Relaxed structures from a DFT study of these cases:
- C on O's site with added H near the interface of amorphous Al2O3 on amorphous InGa3Zn2O8
- C on O's site near the interface of amorphous Al2O3 on amorphous InGa3Zn2O8

They can include metastable forms and reference structures, such as a clean host or a free molecule. Learned potentials proposed many of the starting structures, and made any amorphous part.

A periodic cell (Al52CGa30HIn10O157Zn20, charge +2, net moment 1 μB), relaxed in r2SCAN:
271
Lattice="11 0 0 0 11 0 0 0 25.3497" pbc="T T T"
Ga 8.306 3.953 0.243
O 7.87 9.403 0.196
O 0.289 9.914 0.291
In 2.493 3.902 0.44
O 5.48 7.13 0.361
Zn 7.56 0.357 0.697
Zn 3.609 0.702 0.745
Ga 5.511 5.243 0.939
Ga 9.58 9.127 0.933
Ga 3.425 7.333 0.978
O 8.903 5.542 1.053
O 5.835 3.267 1.188
O 3.657 5.464 1.162
O 1.528 7.744 1.182
In 10.98 6.209 1.282
O 9.02 2.895 1.576
O 3.015 2.325 1.697
O 3.299 10.101 1.735
O 0.377 0.992 1.795
Zn 10.949 2.868 1.753
Zn 1.443 9.732 1.929
O 8.991 10.598 2.102
O 6.273 0.407 2.183
O 0.792 4.483 2.33
O 9.86 7.829 2.324
Ga 6.062 2.156 2.615
O 6.017 5.603 2.736
Zn 8.264 6.478 2.693
O 3.982 7.823 2.722
O 7.188 8.093 2.876
Ga 10.28 0.381 3.199
Zn 8.749 3.773 3.241
Ga 5.636 7.347 3.397
Ga 2.841 2.046 3.481
Ga 3.875 9.908 3.454
In 7.291 10.068 3.459
O 0.396 9.855 3.632
O 0.938 6.74 3.815
O 4.666 2.6 3.853
O 7.342 2.565 3.86
Zn 4.793 4.634 3.854
Ga 10.708 8.096 3.965
O 2.892 0.376 4.147
Ga 1.284 4.845 4.087
O 10.059 1.94 4.241
O 8.741 5.363 4.234
Zn 2.785 7.162 4.21
O 5.436 9.769 4.421
O 1.782 2.994 4.601
O 3.135 5.271 4.646
O 8.733 10.754 4.853
O 2.965 8.909 4.978
Ga 8.344 1.615 5.125
O 5.236 7.254 5.198
Zn 1.642 10.364 5.171
Ga 5.465 2.528 5.569
O 5.926 4.319 5.573
O 10.057 8.049 5.647
O 0.553 4.77 5.838
O 6.643 1.169 5.92
Zn 10.755 2.947 5.863
Ga 4.565 8.85 5.989
In 7.864 5.073 6.143
O 8.76 2.954 6.428
Zn 4.817 5.849 6.386
In 2.47 3.889 6.544
Zn 10.817 6.414 6.624
In 9.195 9.647 6.661
O 4.079 2.445 6.792
O 0.781 10.292 6.833
O 4.479 10.472 7.027
O 7.138 9.248 7.194
Ga 6.284 10.86 7.155
O 1.01 2.521 7.449
O 9.214 5.837 7.466
O 6.367 6.023 7.616
O 1.319 7.112 7.654
O 3.676 5.112 7.754
O 4.223 8.074 7.764
Zn 1.582 0.653 7.912
O 8.999 0.355 7.951
Ga 0.985 8.832 8.015
In 8.104 2.247 8.38
Ga 4.501 1.903 8.501
O 10.161 9.016 8.549
O 6.202 1.134 8.558
Zn 2.971 6.732 8.698
In 6.238 7.845 8.695
Ga 3.885 9.803 8.746
Ga 5.555 4.867 8.917
O 3.19 0.778 9.092
O 7.21 4.005 9.126
Ga 0.42 2.733 9.217
Zn 8.867 5.117 9.183
O 2.142 9.474 9.283
O 9.696 3.233 9.497
O 0.359 0.87 9.622
Ga 9.754 10.882 9.632
O 4.64 3.338 9.655
O 5.463 9.562 9.734
O 4.915 6.33 9.936
Ga 9.537 7.941 9.915
O 1.728 3.866 9.951
O 7.803 7.413 9.991
Zn 6.602 0.004 10.245
O 10.073 6.25 10.382
O 8.3 0.913 10.465
O 2.188 6.983 10.663
Zn 2.131 0.392 10.812
Ga 3.307 3.548 10.855
O 9.871 9.491 10.996
In 0.815 5.455 11.099
O 5.122 0.921 11.225
In 9.02 2.581 11.576
Zn 7.903 6.312 11.647
Ga 4.499 6.473 11.729
O 10.919 3.527 11.902
Ga 2.195 8.359 11.883
O 2.968 10.005 11.885
O 3.515 4.903 12.081
C 4.99 1.643 12.213
O 8.211 4.465 12.168
Ga 0.922 1.793 12.41
O 3.924 2.385 12.351
O 6.162 6.828 12.439
O 10.195 1.168 12.843
Ga 9.896 9.14 12.795
O 3.662 7.62 12.982
O 8.534 7.883 12.997
O 0.671 8.381 13.051
Zn 4.347 9.674 13.138
O 0.584 5.676 13.212
Al 0.009 4.091 13.598
Ga 6.803 8.095 13.609
Ga 6.186 2.059 13.707
O 8.007 2.199 13.725
Zn 4.064 4.131 13.755
O 6.194 9.93 13.79
O 1.273 2.931 13.938
Al 7.89 4.164 13.87
O 6.022 3.882 13.96
Al 0.725 7.045 14.248
H 2.684 1.09 14.311
O 9.723 10.053 14.392
Ga 9.43 0.982 14.561
O 9.592 4.08 14.626
O 7.589 5.656 14.844
O 3.379 9.261 14.856
Al 3.791 7.495 15.017
O 2.153 0.857 15.082
O 4.203 5.668 15.143
O 5.798 7.536 15.153
O 5.461 1.354 15.294
O 2.1 6.761 15.261
O 10.361 7.264 15.324
Al 6.36 10.796 15.387
O 3.271 3.34 15.553
Al 5.929 5.643 15.606
Al 2.18 10.19 15.616
Al 1.416 2.505 15.691
O 10.576 1.891 15.843
Al 8.84 6.463 15.828
Al 9.933 8.975 15.791
O 8.004 0.309 15.861
Al 2.568 5.099 15.912
O 8.314 8.212 16.133
O 0.892 4.25 16.173
O 0.617 9.611 16.19
Al 4.753 2.687 16.34
Al 9.898 3.543 16.396
O 5.839 4.057 16.627
O 5.714 9.717 16.572
Al 6.63 8.146 16.758
O 8.206 2.803 16.938
O 9.068 5.126 16.994
O 3.977 7.753 17.066
O 6.759 6.308 17.208
O 2.873 10.418 17.28
Al 7.406 4.322 17.417
Al 8.017 1.132 17.468
O 1.622 2.275 17.591
Al 4.308 9.402 17.576
O 2.705 5.286 17.66
O 4.31 1.874 17.813
Al 0.995 9.534 17.951
O 10.477 3.423 18.222
Al 1.206 4.35 18.198
Al 2.735 1.03 18.252
Al 2.956 6.928 18.256
O 6.616 0.563 18.368
O 9.476 0.754 18.427
O 1.529 7.949 18.381
O 10.276 9.059 18.376
Al 0.011 1.738 18.529
O 6.857 8.46 18.506
O 0.185 5.746 18.585
O 1.01 0.136 18.687
Al 9.554 5.013 18.993
Al 7.306 6.776 18.961
O 7.645 4.623 19.128
O 9.036 6.8 19.147
Al 10.777 7.396 19.085
Al 5.262 1.425 19.309
O 4.616 9.539 19.291
Al 9.534 10.282 19.452
Al 6.422 9.883 19.591
O 3.408 0.862 19.872
O 3.643 6.735 19.867
O 1.945 4.189 19.992
O 6.111 6.274 20.142
O 0.569 1.879 20.24
O 6.1 2.746 20.215
O 8.051 10.158 20.279
Al 6.289 4.522 20.531
Al 1.064 0.146 20.581
O 2.096 9.685 20.597
O 5.725 0.308 20.676
O 9.915 4.676 20.707
Al 3.018 5.38 20.793
O 0.208 7.441 20.791
Al 3.829 10.284 20.818
O 10.491 10.389 20.882
Al 5.067 7.426 21.025
Al 1.384 3.024 21.235
O 6.303 8.735 21.219
O 4.453 4.491 21.363
Al 6.712 1.619 21.593
Al 0.154 5.777 21.625
Al 1.757 8.146 21.57
O 3.711 8.438 21.834
O 1.953 6.251 21.912
Al 7.671 9.622 21.93
O 8.373 2.336 21.967
O 7.28 4.825 22.042
Al 8.95 4.187 22.125
O 1.084 0.41 22.349
O 2.736 2.439 22.269
O 0.561 4.011 22.418
O 3.959 10.943 22.573
Al 4.214 3.308 22.652
Al 10.672 10.217 22.683
O 7.108 0.119 22.804
O 5.192 6.672 22.786
O 9.145 9.062 22.754
O 5.689 2.366 22.87
O 9.853 5.952 22.857
Al 2.547 0.848 23.112
O 0.87 8.834 23.062
Al 6.625 5.816 23.359
Al 4.277 8.051 23.48
Al 8.774 1.739 23.601
Al 9.33 7.462 23.566
Al 5.449 10.917 23.563
O 9.349 3.59 23.918
O 7.614 7.163 23.948
O 10.054 0.553 23.96
O 5.522 9.202 24.049
Al 0.113 3.995 24.096
O 4.111 3.543 24.402
O 2.947 7.998 24.59
O 6.641 4.646 24.737
O 2.171 0.577 24.766
Al 5.754 2.63 24.776
Al 1.11 8.404 24.807
O 7.57 1.989 24.885
O 5.181 0.906 24.982
O 0.956 5.218 25.005
O 10.329 7.722 25.002
Al 6.671 8.248 25.034
O 0.608 2.635 25.11
Al 0.473 0.777 25.301

A periodic cell (Al52CGa30HIn10O157Zn20, charge +5), relaxed in r2SCAN:
271
Lattice="11 0 0 0 11 0 0 0 25.3497" pbc="T T T"
Ga 8.252 3.9 0.224
O 7.753 9.374 0.224
O 0.239 9.899 0.279
In 2.442 3.905 0.437
Zn 7.284 0.284 0.615
O 5.501 7.157 0.615
Zn 3.554 0.754 0.741
Ga 9.509 9.143 0.888
Ga 5.478 5.22 0.968
Ga 3.416 7.308 0.971
O 8.845 5.493 1.072
O 5.752 3.224 1.203
O 3.622 5.447 1.173
In 10.895 6.209 1.199
O 1.485 7.724 1.183
O 8.985 2.869 1.576
O 0.337 1.027 1.732
Zn 10.926 2.901 1.696
O 2.936 2.341 1.753
Zn 1.462 9.659 1.849
O 3.213 10.347 2.001
O 8.953 10.557 2.125
O 6.243 0.425 2.282
O 0.696 4.539 2.346
O 9.809 7.821 2.279
Ga 6.065 2.191 2.647
Zn 8.196 6.506 2.631
O 3.912 7.853 2.745
O 5.997 5.561 2.784
Ga 10.269 0.41 3.093
Zn 8.719 3.874 3.144
O 7.173 8.068 3.067
Ga 5.567 7.322 3.366
Ga 2.844 2.057 3.527
O 0.375 9.87 3.538
In 7.315 10.062 3.479
Ga 3.886 10.056 3.637
O 4.666 2.652 3.901
O 7.334 2.67 3.899
Ga 10.642 8.132 3.885
Zn 4.768 4.701 3.954
O 0.9 6.802 3.981
Ga 1.218 4.892 4.077
O 10.112 1.894 4.229
O 8.8 5.423 4.184
Zn 2.777 7.206 4.268
O 2.957 0.527 4.545
O 5.479 9.808 4.523
O 1.749 3.019 4.615
O 3.077 5.281 4.684
O 8.684 10.798 4.928
O 3.007 8.964 5.036
Zn 1.486 10.231 5.041
Ga 8.401 1.675 5.062
O 5.168 7.165 5.223
Ga 5.541 2.601 5.563
O 10.136 8.277 5.619
O 5.953 4.382 5.685
Zn 10.948 2.854 5.809
O 0.547 4.785 5.862
O 6.729 1.284 5.975
Ga 4.654 8.82 5.979
In 7.996 5.122 6.069
O 8.892 3.014 6.381
Zn 10.967 6.595 6.423
In 2.499 4.057 6.486
Zn 4.977 5.87 6.67
In 9.267 9.768 6.714
Zn 2.77 0.908 6.774
O 4.129 2.444 6.828
O 1.226 10.688 6.842
O 4.551 10.547 6.999
Ga 6.354 10.968 7.168
O 9.372 6.011 7.3
O 1.469 7.498 7.251
O 7.273 9.403 7.309
O 1.355 2.468 7.423
O 6.659 5.991 7.672
O 4.535 8.123 7.779
Ga 1.176 9.173 7.844
O 3.5 5.242 7.88
O 9.427 0.475 8.003
In 8.423 2.268 8.284
Zn 2.902 7.095 8.44
O 6.437 1.274 8.58
Ga 4.744 2.092 8.606
O 10.436 9.205 8.578
In 6.506 7.939 8.776
Ga 4.179 9.883 8.752
Zn 9.629 5.243 8.956
O 3.55 0.821 9.104
Ga 0.919 2.648 9.192
Ga 6.338 4.973 9.2
O 2.442 9.364 9.196
O 10.225 3.321 9.337
O 7.869 4.021 9.402
O 5.022 3.657 9.456
Ga 9.962 10.996 9.749
O 5.716 9.731 9.785
Ga 3.553 4.744 9.894
O 8.189 7.433 9.889
Ga 9.896 8.053 9.943
O 5.473 6.39 9.979
O 1.878 3.901 10.138
O 10.679 6.41 10.152
O 0.602 0.986 10.304
O 2.816 6.545 10.312
Zn 2.315 10.972 10.338
Zn 6.747 0.324 10.385
O 8.58 1.192 10.418
In 9.028 3.167 11.088
O 9.945 9.607 11.052
In 1.216 5.657 11.307
Ga 4.567 6.646 11.661
Zn 7.92 6.699 11.665
O 4.003 4.892 11.756
O 3.089 10.187 11.884
O 5.88 0.97 11.953
O 8.384 4.819 12.119
Ga 0.79 1.216 12.319
O 6.171 7.16 12.404
O 10.421 2.516 12.614
Zn 4.798 10.521 12.562
O 3.539 2.246 12.796
C 2.311 2.421 12.783
Ga 2.3 8.829 12.793
Ga 10.016 9.263 12.923
O 3.518 7.465 12.966
O 8.549 8.045 13.02
O 0.573 8.072 12.964
O 0.146 5.462 13.094
H 8.995 1.855 13.2
O 1.796 3.533 13.197
O 0.558 10.636 13.229
Zn 4.371 4.054 13.386
Ga 6.404 1.775 13.468
O 6.325 3.581 13.566
O 8.275 1.373 13.679
Al 7.849 4.457 13.741
Ga 6.799 8.235 13.737
Al 10.957 3.844 13.801
O 6.157 9.992 13.923
Al 0.438 6.804 14.226
O 9.3 3.888 14.607
O 2.757 9.19 14.594
O 9.454 9.901 14.613
O 7.391 5.779 14.781
O 4.143 5.556 14.906
Al 3.581 7.478 14.887
Al 1.486 10.392 14.875
O 1.943 6.552 15.046
Ga 9.226 0.632 15.125
O 5.502 1.399 15.12
O 1.956 0.98 15.15
O 5.605 7.584 15.171
O 10.203 7.151 15.435
O 0.738 3.991 15.472
Al 6.153 10.795 15.515
O 3.165 3.258 15.601
Al 2.506 4.942 15.639
Al 5.749 5.748 15.635
Al 1.518 2.42 15.888
Al 8.621 6.452 15.896
O 10.372 1.792 15.966
Al 9.801 8.864 16.084
O 0.44 9.646 16.083
O 7.771 0.164 16.188
Al 4.684 2.627 16.216
O 8.109 8.162 16.159
Al 9.59 3.405 16.39
O 5.736 4.059 16.444
O 5.456 9.692 16.642
Al 6.442 8.159 16.788
O 3.698 7.691 16.911
O 8.856 5.039 16.952
O 7.969 2.731 17.069
O 6.579 6.295 17.205
Al 7.189 4.301 17.428
O 2.379 5.182 17.413
O 2.728 10.37 17.395
Al 4.051 9.295 17.599
Al 7.805 1.106 17.698
O 4.253 1.843 17.73
O 1.534 2.397 17.706
Al 1.044 9.632 17.741
Al 2.629 6.824 18.041
O 10.367 3.43 18.137
O 10.082 9.072 18.13
Al 2.65 1.004 18.174
O 1.318 7.976 18.246
Al 1.124 4.279 18.366
O 6.397 0.468 18.468
O 9.314 0.786 18.542
O 6.706 8.426 18.528
O 0.835 0.159 18.643
Al 10.86 1.735 18.557
O 0.09 5.715 18.57
Al 9.427 5.018 18.943
Al 7.173 6.729 18.971
O 8.925 6.801 19.02
Al 10.671 7.416 18.98
O 7.457 4.693 19.124
Al 5.088 1.444 19.328
O 4.477 9.29 19.373
Al 9.447 10.222 19.405
O 3.407 6.679 19.624
Al 6.321 9.889 19.598
O 3.311 0.875 19.811
O 1.885 4.171 20.015
O 5.889 6.319 20.119
O 0.46 1.887 20.245
O 5.983 2.738 20.215
O 7.962 10.125 20.262
Al 0.953 0.131 20.544
Al 4.804 7.707 20.496
Al 6.102 4.559 20.569
O 2.042 9.709 20.599
O 5.528 0.272 20.695
O 9.779 4.671 20.653
O 0.086 7.461 20.697
Al 2.933 5.427 20.776
O 10.421 10.301 20.829
Al 3.743 10.36 20.815
O 6.171 8.731 21.197
Al 1.311 2.996 21.255
O 4.332 4.494 21.353
Al 1.642 8.14 21.517
Al 6.588 1.604 21.614
Al 0.027 5.786 21.555
O 1.809 6.259 21.85
O 3.602 8.253 21.763
Al 7.554 9.581 21.914
O 8.262 2.317 21.969
O 7.168 4.83 22.028
Al 8.837 4.173 22.093
O 0.975 0.407 22.325
O 2.662 2.418 22.279
O 0.453 4.013 22.37
Al 10.574 10.186 22.65
O 3.836 10.876 22.591
Al 4.117 3.334 22.683
O 9.04 9.046 22.742
O 6.974 0.08 22.779
O 9.759 5.944 22.815
O 5.59 2.378 22.881
O 0.784 8.813 23.029
Al 2.443 0.822 23.106
O 4.975 6.396 23.229
Al 6.535 5.757 23.407
Al 4.185 7.906 23.403
Al 9.236 7.442 23.545
Al 8.711 1.731 23.596
Al 5.339 10.81 23.559
O 9.979 0.528 23.948
O 9.281 3.576 23.901
O 7.54 7.116 23.965
O 5.423 9.097 24.008
Al 0.048 3.993 24.053
O 4.023 3.452 24.446
O 2.899 8.029 24.602
O 2.122 0.55 24.774
Al 5.693 2.596 24.776
O 6.608 4.587 24.787
Al 1.063 8.389 24.77
O 7.505 1.963 24.883
O 5.179 0.813 25.008
O 0.9 5.205 24.981
O 10.257 7.717 24.975
Al 6.572 8.189 25.025
O 0.568 2.634 25.063
Al 0.407 0.768 25.262

A periodic cell (Al52CGa30HIn10O157Zn20, charge +5), relaxed in r2SCAN:
271
Lattice="11 0 0 0 11 0 0 0 25.3497" pbc="T T T"
O 7.761 9.387 0.234
Ga 8.26 3.915 0.256
O 0.233 9.903 0.272
In 2.457 3.923 0.463
Zn 7.323 0.305 0.62
O 5.493 7.185 0.631
Zn 3.557 0.722 0.74
Ga 9.515 9.126 0.91
Ga 5.479 5.234 0.992
Ga 3.429 7.349 0.984
O 8.885 5.483 1.12
O 5.766 3.225 1.214
O 3.627 5.475 1.186
In 10.933 6.211 1.241
O 1.493 7.732 1.182
O 8.993 2.852 1.582
O 2.963 2.327 1.725
Zn 10.93 2.878 1.702
O 0.364 1.003 1.753
O 3.281 10.153 1.806
Zn 1.446 9.683 1.857
O 8.974 10.553 2.138
O 6.255 0.413 2.268
O 0.75 4.494 2.34
O 9.839 7.819 2.31
Ga 6.073 2.178 2.656
Zn 8.246 6.474 2.697
O 6.013 5.549 2.803
O 3.936 7.827 2.794
Ga 10.291 0.389 3.121
O 7.213 8.04 3.061
Zn 8.739 3.826 3.179
Ga 5.609 7.308 3.405
Ga 2.871 2.039 3.5
Ga 3.914 9.903 3.49
In 7.328 10.043 3.467
O 0.399 9.856 3.582
O 4.675 2.647 3.908
O 7.354 2.629 3.904
O 0.915 6.754 3.932
Ga 10.682 8.113 3.928
Zn 4.812 4.685 4
Ga 1.241 4.847 4.079
O 3.032 0.415 4.281
O 10.098 1.872 4.252
O 8.808 5.362 4.25
Zn 2.773 7.16 4.318
O 5.487 9.709 4.455
O 1.774 2.944 4.64
O 3.087 5.235 4.703
O 8.686 10.756 4.946
O 3.018 8.92 5.045
Zn 1.618 10.316 5.018
Ga 8.381 1.63 5.095
O 5.208 7.116 5.252
Ga 5.487 2.53 5.593
O 10.092 8.171 5.647
O 5.96 4.301 5.733
Zn 10.927 2.818 5.825
O 0.546 4.731 5.845
O 6.683 1.203 5.934
Ga 4.668 8.794 5.954
In 8.028 5.021 6.145
O 8.882 2.923 6.448
In 2.495 3.999 6.49
Zn 10.909 6.495 6.494
Zn 5.02 5.824 6.694
In 9.277 9.726 6.714
O 1.188 10.664 6.816
O 4.087 2.381 6.869
O 4.587 10.474 7.004
Zn 2.63 0.917 7.15
O 1.46 7.438 7.179
Ga 6.376 10.919 7.174
O 7.306 9.364 7.382
O 1.292 2.469 7.503
O 9.421 5.794 7.455
O 6.695 5.905 7.717
O 4.571 8.05 7.77
Ga 1.158 9.109 7.769
O 3.509 5.207 7.86
O 9.484 0.429 8.011
In 8.488 2.217 8.402
Zn 2.894 7.07 8.367
O 6.452 1.222 8.583
Ga 4.774 2.056 8.638
O 10.442 9.116 8.569
Ga 4.203 9.775 8.727
In 6.523 7.85 8.805
O 3.526 0.79 9.055
O 2.435 9.342 9.099
Zn 9.594 5.084 9.178
Ga 0.877 2.651 9.286
Ga 6.373 4.88 9.25
O 5.004 3.61 9.508
O 7.847 3.89 9.545
O 10.17 3.178 9.597
Ga 10.012 10.892 9.737
Ga 3.578 4.789 9.832
O 5.688 9.637 9.84
O 8.194 7.337 9.948
Ga 9.92 7.928 9.922
O 5.441 6.285 9.981
O 1.901 3.931 10.093
O 10.733 6.33 10.215
O 0.638 0.912 10.332
O 2.834 6.634 10.252
Zn 2.325 10.891 10.307
Zn 6.766 0.22 10.359
O 8.589 0.985 10.444
O 9.999 9.497 11.032
In 8.937 2.819 11.428
In 1.339 5.633 11.356
Ga 4.441 6.733 11.612
Zn 7.859 6.535 11.703
O 5.822 0.984 11.84
O 3.791 4.993 11.761
O 3.179 10.085 11.778
O 8.361 4.678 12.177
Ga 0.924 1.213 12.313
O 6.086 7.171 12.34
Zn 4.897 10.411 12.392
O 3.629 2.297 12.733
O 10.585 2.446 12.736
C 2.402 2.48 12.699
Ga 9.926 9.131 12.847
Ga 2.226 8.967 12.853
O 3.408 7.511 12.986
O 8.495 7.936 13.04
O 0.53 8.104 13.003
O 1.889 3.59 13.127
O 0.187 5.476 13.11
O 0.877 10.629 13.239
Ga 6.232 1.864 13.356
Zn 4.327 4.198 13.364
O 8.097 1.841 13.474
O 6.174 3.672 13.645
Ga 6.743 8.198 13.691
Al 0.009 3.857 13.784
Al 7.831 4.33 13.804
O 6.183 9.98 13.838
Al 0.427 6.825 14.227
O 9.453 10.082 14.379
Ga 9.024 0.857 14.715
O 9.377 4.005 14.672
O 2.775 9.234 14.669
O 7.388 5.751 14.784
Al 3.53 7.493 14.893
O 4.105 5.622 14.951
Al 1.573 10.489 14.95
O 5.47 1.389 15.077
H 2.944 2.438 15.058
O 1.896 6.549 15.098
O 5.609 7.606 15.149
O 1.957 1.152 15.244
O 3.418 3.262 15.356
O 0.867 3.913 15.428
O 10.176 7.266 15.392
Al 6.156 10.799 15.418
Al 2.488 4.909 15.613
Al 5.745 5.788 15.616
O 10.198 1.828 15.883
Al 8.611 6.517 15.855
Al 9.742 9.021 15.886
O 7.79 0.251 16.029
Al 0.921 2.247 16.014
O 8.091 8.265 16.083
O 0.354 9.823 16.066
Al 4.843 2.636 16.218
Al 9.451 3.472 16.418
O 5.718 4.139 16.496
O 5.438 9.741 16.588
Al 6.431 8.214 16.759
O 3.704 7.721 16.896
O 8.83 5.12 16.975
O 7.883 2.796 17.066
O 6.593 6.364 17.196
O 2.671 10.419 17.341
O 2.397 5.151 17.39
Al 7.159 4.411 17.466
Al 4.016 9.347 17.549
Al 7.814 1.118 17.6
O 4.237 1.909 17.694
O 1.458 2.42 17.712
Al 0.949 9.674 17.745
Al 2.618 6.836 17.993
Al 2.632 1.054 18.14
O 10.32 3.442 18.111
O 1.31 8.003 18.169
O 10.11 9.133 18.189
O 6.402 0.513 18.4
Al 1.115 4.309 18.362
O 9.281 0.823 18.532
O 0.08 5.743 18.535
O 6.718 8.499 18.493
O 0.815 0.215 18.669
Al 10.794 1.778 18.691
Al 9.409 5.088 18.957
Al 7.173 6.814 18.979
O 8.927 6.865 19.04
Al 10.679 7.465 18.959
O 7.464 4.762 19.151
Al 5.1 1.501 19.29
O 4.459 9.34 19.328
Al 9.433 10.259 19.425
O 3.377 6.706 19.589
Al 6.312 9.942 19.569
O 3.307 0.933 19.767
O 1.87 4.194 20.01
O 5.87 6.373 20.095
O 5.986 2.789 20.195
O 0.433 1.923 20.319
O 7.942 10.173 20.26
Al 4.774 7.753 20.465
Al 0.952 0.149 20.569
O 5.522 0.325 20.642
Al 6.095 4.612 20.579
O 9.795 4.698 20.645
O 2.055 9.742 20.592
O 0.117 7.486 20.671
Al 2.925 5.462 20.761
O 10.405 10.35 20.849
Al 3.749 10.433 20.776
O 6.144 8.778 21.158
Al 1.317 3.043 21.286
O 4.324 4.532 21.341
Al 1.652 8.165 21.52
Al 6.587 1.649 21.608
Al 0.03 5.824 21.56
O 3.591 8.238 21.758
O 1.807 6.272 21.852
Al 7.533 9.608 21.904
O 8.266 2.357 21.97
O 7.169 4.873 22.03
Al 8.845 4.225 22.103
O 0.99 0.413 22.34
O 2.669 2.452 22.288
O 0.444 4.049 22.391
O 3.848 10.907 22.559
O 6.944 0.107 22.749
Al 4.121 3.385 22.693
O 9.019 9.068 22.738
Al 10.565 10.207 22.668
O 9.736 5.985 22.789
O 5.598 2.435 22.872
O 0.77 8.82 23.027
Al 2.458 0.845 23.11
O 4.976 6.391 23.247
Al 6.541 5.772 23.434
Al 4.183 7.901 23.401
Al 8.724 1.774 23.598
Al 9.227 7.471 23.555
Al 5.334 10.818 23.555
O 9.975 0.549 23.944
O 9.282 3.612 23.913
O 7.538 7.135 23.987
O 5.426 9.102 23.991
Al 0.055 3.995 24.08
O 4.032 3.485 24.454
O 2.895 8.03 24.591
O 2.123 0.56 24.768
Al 5.693 2.609 24.783
O 6.626 4.611 24.815
Al 1.065 8.392 24.773
O 7.509 1.975 24.878
O 5.17 0.835 24.985
O 0.906 5.208 24.998
O 10.256 7.718 24.984
Al 6.567 8.212 25.041
O 0.556 2.627 25.076
Al 0.414 0.767 25.268
